Calculations on ordered Mg0.4Zn0.6Se (I-4m2) with PBEsol yield an elastic Debye temperature of 254.2 K.
Calculations on InGa4As4Sb (Imm2) with PET-MAD-S 1.6 (machine-learned potential) yield an elastic Debye temperature of 287.3 K.